Simulation summary

PBE run on diamond-cubic germanium(110) surface, H-capped slab of thickness 14.3 Å finished: E_surf with the bulk solid and H₂ molecules as reference states = 0.333 J/m^2
r2SCAN run on orthorhombic ordered Si₀.₅Ge₀.₅(100) surface [Iba2], H-capped slab of thickness 10.2 Å (remark: doubtful: it includes the strain energy of another functional's geometry) finished: E_surf with the bulk solid and H₂ molecules as reference states = 0.145 J/m^2